Task: estimate the r2SCAN result for Hf₆NiGe₂ (space group P6̄2m, No. 189).
Answer: total magnetic moment per atom 0.00 Bohr magnetons per atom